Computed values

## VFe3Si2 (C2/m)
r²SCAN results
volume: 10.8 Å³ per atom

## GaO4Ru (P2_1/c)
r²SCAN results
largest atomic moment: 1.40 μB
magnetisation: 0.00 T
lead of parallel spins over the best other order: -157 meV per magnetic atom